{"compound": "monoclinic HfO2", "space_group": "P21/c", "system": "In on Hf's site next to Lu on Hf's site, net spin 1 μB at charge -1 and 0 μB at charge -2, in a metastable form at charge -1", "method": "r²SCAN + one-dimensional multiphonon theory with HSE06 coupling", "remark": "one charge is never the lowest (negative U); the pair isn't bound at some charges; depends on the cell's size; the host also self-traps holes; from an extrapolated curve; near or past the s-wave limit, so it only shows fast capture; such values missed their lab check badly, and real capture can be far faster", "σp(T = 300 K) for direct multiphonon capture of a hole at a defect of charge -2 [cm²]": 4.6e-13}